DFT results

1. adsorbed AlH on Al/Ni-terminated NiAl(110): rev-vdW-DF2 net Bader charge of the adsorbate 0.78 e, work function change upon adsorption at one adsorbate per 0.94 nm² -0.02 eV, largest harmonic frequency of the adsorbed species 1868 cm^-1
2. gas-phase electron-impact dissociative ionization IrHF<sub>3</sub> + e⁻ → F⁺ + IrHF<sub>2</sub> + 2e⁻: B2GP-PLYP-D3(BJ)//ωB97X-D3(BJ) (remark: not checked against measurements) thermochemical threshold E<sub>th</sub>(0 K) 20.14 eV